{"compound": "Sc2Pt9Au", "space_group": "P4/mmm", "method": "r2SCAN meta-GGA", "Sc 3d projected DOS at the Fermi level (states/eV per Sc atom)": 0.24, "Pt 5d projected DOS at the Fermi level (states/eV per Pt atom)": 0.94, "Au 5d projected DOS at the Fermi level (states/eV per Au atom)": 0.30}
{"compound": "Ba3Sc2O5Se", "space_group": "P4/mmm", "method": "r2SCAN meta-GGA", "electron effective mass [m_e]": 0.63}